## 4H-SiC, molybdenum on the silicon site, polytype 4H, Si k-site, defect charge +1, spin S = 1/2
PBEsol (partly with r2SCAN force constants) + T-matrix results
remark: not checked against measurements; the defect's scattering is probably a little low; a charged defect's resonance can depend on the cell's size; leaves out scattering by the defect's spin or reorientation; rough, as its electronic state depends on the k-points; the force constants are rough; sensitive to a small gap between the defect's levels
lowest phonon scattering resonance frequency (sharp or broad) from phase-shift analysis: 3.7 THz